First-principles data

At the r2SCAN+rVV10 level, SrAuScTe3 in P21/m shows a stiffness coefficient c44 of 22.6 GPa, a stiffness coefficient c55 of 15.6 GPa, a stiffness coefficient c66 of 34.5 GPa, a stiffness coefficient c15 of -5.6 GPa, a stiffness coefficient c25 of -2.0 GPa and a stiffness coefficient c35 of 4.9 GPa.
At the r²SCAN level, tetragonal MgCoIn5 in P4/mmm shows a stiffness coefficient c11 of 95.1 GPa, a stiffness coefficient c12 of 35.9 GPa, a stiffness coefficient c13 of 44.3 GPa, a stiffness coefficient c33 of 70.4 GPa, a stiffness coefficient c44 of 8.4 GPa and a stiffness coefficient c66 of 20.1 GPa.